r²SCAN+rVV10 gives a freestanding (001)-oriented HfO<sub>2</sub> thin film 6 cation layers thick, cut from the ferroelectric orthorhombic Pca2_1 phase (c as the polar axis, each termination takes up 1 HF per cell of area 26 Å², terminations named for their as-cleaved polarity) (remark: not checked against measurements; the film left that phase as it relaxed, and what it became depends on the search) an excess stress per face along the cell's 5.01 Å edge (positive if tensile) of -2.82 N/m, an excess stress per face perpendicular to the cell's 5.01 Å edge (positive if tensile) of 2.09 N/m and a magnitude of the shear excess stress per face along the cell's 5.01 Å edge of 1.07 N/m.